Simulation summary

Q: What does PBEsol give for the (001) surface of Ni in Fm-3m (6.9 Å film)?
A: The surface formation energy is 2.6 J m-2.
In the lab, Ni (Fm-3m) shows a mean surface energy of 2.28 J/m² (crystal-vapor).

Task: estimate the PBEsol result for the (11-20) surface plane of C2SiV in R3m (d_slab = 6.2 Å).
Answer: surface formation energy 2.3 J m-2

Q: What does MACE-MPA-0 (machine-learned potential) give for the (10-10) surface of Hf2CrN3 in P-3m1 (8.2 Å film)?
A: The surface formation energy is 2.3 J m-2.

Task: estimate the PET-OMat-S (machine-learned potential) result for the (11-20) surface plane of Ge4LaSr in P6/mmm (d_slab = 4.4 Å).
Answer: surface formation energy 0.6 J m-2